Computed values

With DFT (r2SCAN), we obtain for an O atom (bonded to 4 Zn; 3.19 Å from the defect) at an O vacancy holding one H (charge -1; as H on metal; the missing O was bonded to 3 In and 1 Zn; nearest metals Zn at 1.5 Å, Zn at 1.7 Å, Zn at 1.8 Å, Zn at 2.4 Å and Zn at 3.2 Å) in am-InGaZnO4 (remark: such values missed their lab check; a learned potential made the glass; metals trap two of the electrons, and in HSE06 such forms are almost never as stable as charge +1; includes a lasting rearrangement of the glass) a nuclear quadrupole coupling constant C_Q of ¹⁷O of 0.93 MHz and a ηQ of 0.70.